calcium hafnium sulfide Ca$_6$HfS$_8$ [Fm$\bar{3}$m], uniaxial strain ε = -1.5% along [111] by PBEsol => harmonic mean of the directional hole effective masses 0.599 m₀, strain energy per atom 1.330 meV per atom, stress along the uniaxial loading direction (positive for tension) -1.135 GPa
LiH3NBr [P21] by r²SCAN (remark: doubtful) => harmonic mean of the directional hole effective masses 2.729 m₀
ZnSnO3 [I4/mcm] by AM05 (remark: doubtful) => harmonic mean of the directional hole effective masses 1.909 m₀
Y6WS12 [R-3], -2.4% biaxial strain in the (0001) plane by GLLB-SC => harmonic mean of the directional hole effective masses 0.656 m₀
Sr2BaBN3 [P4/mmm] by r²SCAN (remark: doubtful) => harmonic mean of the directional hole effective masses 0.767 m₀
zircon LuVO$_4$, [110] axis strained by +1%, remaining dimensions unchanged by HLE16 (remark: doubtful) => harmonic mean of the directional hole effective masses 5.476 m₀
Al$_5$GaN$_5$As [P1], under biaxial strain of +1.2% in the (001) plane by r2SCAN+D3(BJ)-ATM => harmonic mean of the directional hole effective masses 0.746 m₀, strain energy per atom 3.231 meV per atom, direction-averaged in-plane stress σ$_{ip}$ (positive for tension) 3.534 GPa
C$_5$H$_{10}$N$_{10}$O$_2$ [P$\bar{1}$] by rVV10 (remark: doubtful: the cell isn't fully relaxed) => harmonic mean of the directional hole effective masses 4.620 m₀
wurtzite GaAs [P63mc], -3% biaxial strain in the (11-20) plane by PBEsol => harmonic mean of the directional hole effective masses 0.128 m₀, strain energy per atom 20.14 meV per atom, direction-averaged in-plane stress σ$_{ip}$ (positive for tension) -4.671 GPa [expt.: unstrained GaAs (F-43m): hole mass 0.5 m_e (298 K)]
AgTaO3 [C2/m], at 1.5 GPa by r²SCAN => harmonic mean of the directional hole effective masses 1.360 m₀
C10H8I2N2Pt [C2/c] by PBEsol => harmonic mean of the directional hole effective masses 2.797 m₀
C6H8N2O2 [P21/c], +2.4% biaxial strain in the (001) plane by optB88-vdW => harmonic mean of the directional hole effective masses 3.237 m₀
Li2PdBr6 [R-3] by BEEF-vdW (remark: doubtful) => harmonic mean of the directional hole effective masses 2.772 m₀
MgTe [F-43m] by r²SCAN => harmonic mean of the directional hole effective masses 0.460 m₀
lutetium sulfide Lu$_2$S$_3$ [R$\bar{3}$m], under biaxial strain of +2% in the (0001) plane by r2SCAN+rVV10 => harmonic mean of the directional hole effective masses 0.859 m₀
Ba$_2$BiSb$_3$S$_8$ [Cm] by MS-PBEl => harmonic mean of the directional hole effective masses 0.993 m₀